Simulation summary

formula  space group  system  method  density of states within about 0.2 eV of the Fermi level [states/eV per atom]  spin polarisation near the Fermi level [%]  largest spin moment on one atom [μB]
intermetallic UPt$_{2}$Sn  P6$_{3}$/mmc, hexagonal  +2.4% (0001) biaxial strain  BEEF-vdW  1.247  36.85  2.166
FeNi$_{3}$S$_{4}$ (iron nickel sulfide)  P$\bar{4}$3m, cubic  -  WC  0.577  51.69  0.682